{"compound": "SiBr(CH₃)₂/Mo(110) adsorption system", "method": "rev-vdW-DF2", "remark": "this method missed its lab check; some starts fell apart, so it may be short-lived", "formation energy relative to CH₄(g), SiH₄(g), HBr(g) and H₂(g) [eV]": -0.16}
{"compound": "CF2C(O)CC(CF3)O adsorbed on Ir(211)", "method": "rev-vdW-DF2", "remark": "this method missed its lab check", "formation energy relative to H₂O(g), CH₄(g), HF(g) and H₂(g) [eV]": 8.24}
{"compound": "cyclo[CH2CHCHCHCHCH] adsorbed on Ni(111)", "method": "r²SCAN+rVV10//rev-vdW-DF2", "remark": "the same calculation in rev-vdW-DF2 missed its lab check", "E_f (vs. CH₄(g), H₂(g)) [eV]": 5.40}
{"compound": "SiIN(C(CH3)(NCH3))(CH3) adsorbed on Si-terminated IrSi(011) (axes b < a < c)", "method": "RPBE//rev-vdW-DF2", "remark": "the same calculation in rev-vdW-DF2 missed its lab check", "formation energy with respect to gaseous CH₄, NH₃, SiH₄, HI and H₂ [eV]": 2.66}
{"compound": "CCC adsorbed on Ru(10-15)", "method": "optB88-vdW//rev-vdW-DF2", "remark": "the same calculation in rev-vdW-DF2 missed its lab check", "E_f (vs. CH₄(g), H₂(g)) [eV]": 4.01}
{"compound": "a-InGaZnO₄ (cooled at 3 K/ps) with interstitial O", "system": "at a site where it rests at charge 0 as a peroxide ion, with O bonded to Ga at 2.06 Å, In at 2.37 Å, In at 2.44 Å, and O bonded to Ga at 1.86 Å, In at 2.44 Å, Fermi level at the conduction band minimum, against ½O2", "method": "DD-PBE0", "remark": "a learned potential made the glass; not checked against measurements, and a related check on crystals missed; one site in one model", "formation energy in charge state -2 [eV]": -1.81}
{"compound": "OH adsorbed on Si/Ti-terminated C54-TiSi2(131) (axes a < b < c)", "method": "optB88-vdW//rev-vdW-DF2", "remark": "the same calculation in rev-vdW-DF2 missed its lab check", "E_f (vs. H₂O(g), H₂(g)) [eV]": -1.61}
{"compound": "AlH₂(N(CH₃)₃) adsorbate on W(110)", "method": "optB88-vdW//rev-vdW-DF2", "remark": "the same calculation in rev-vdW-DF2 missed its lab check; some starts fell apart, so it may be short-lived", "formation energy relative to Al(s), CH₄(g), NH₃(g) and H₂(g) [eV]": -0.70}